{"compound": "ordered Cd0.75Zn0.25S0.5Se0.5", "space_group": "No. 6", "method": "HSE06@PBE", "calculated energy gap [eV]": 1.64}
{"compound": "SbAlNAs", "space_group": "No. 156", "method": "PBE", "remark": "doubtful", "average DOS within approximately ±0.4 eV of the Fermi level [states/eV per atom]": 0.128}
{"compound": "BiSbTe3", "system": "nanosheet, bilayer, 0° twist, Te over deeper-lying Te", "method": "PBE+D3(BJ)", "calculated minimum direct band gap [eV]": 0.490}
{"compound": "Ni7Sn2Si2", "space_group": "No. 156", "system": "superlattice period 2 + 2", "method": "PBE", "average DOS within approximately ±0.4 eV of the Fermi level [states/eV per atom]": 0.594}
{"compound": "carbon", "system": "nanosheet, parallel bilayer, C-on-C stacking", "method": "rev-vdW-DF2", "remark": "doubtful", "adhesion energy between the two layers [J/m^2]": 0.315}
{"compound": "ordered Cd0.5Zn0.25Hg0.25S0.5Se0.5", "space_group": "No. 6", "system": "superlattice period 2 + 2", "method": "PBE", "formation energy from the elements [eV atom⁻¹]": -0.53}
{"compound": "CuPt-ordered GaAs0.5Sb0.5", "method": "PET-OMAD-S (machine-learned potential)", "formation energy from the elements [eV atom⁻¹]": -0.19}
{"compound": "HfSSe", "space_group": "No. 12", "method": "HSE06", "calculated energy gap [eV]": 1.28}